hydrogen interstitial (H_i) in amorphous In-Hf oxide with In:Hf = 5:1, 155-atom supercell, sample 5
functional: HSE06 + transition-state theory with r2SCAN prefactors
remark: a learned potential made the glass; the activation energy is too high, to judge by measurements on In-Ga-Zn oxides
activation energy of the defect's diffusivity (charge +1, 100 to 400 °C): 1.02 eV
log10 of the diffusivity's Arrhenius prefactor in cm²/s (charge +1, 100 to 400 °C): -1.4

oxygen vacancy in 2:1:1 amorphous In-Ga-Zn oxide (In:Ga:Zn cation ratio), 171-atom supercell, sample 7
functional: HISS + transition-state theory with r2SCAN prefactors
remark: a learned potential made the glass; not checked against measurements; corrected for the glass's own relaxation
activation energy of the defect's diffusivity (charge +2, 100 to 400 °C): 1.54 eV
log10 of the diffusivity's Arrhenius prefactor in cm²/s (charge +2, 100 to 400 °C): -0.6

interstitial H in non-crystalline SnO$_2$, 156-atom supercell, sample 4
functional: r2SCAN + transition-state theory
remark: a learned potential made the glass; the activation energy is too high, to judge by measurements on In-Ga-Zn oxides
activation energy of the defect's diffusivity (charge +1, 100 to 400 °C): 1.22 eV
log10 of the diffusivity's Arrhenius prefactor in cm²/s (charge +1, 100 to 400 °C): -1.4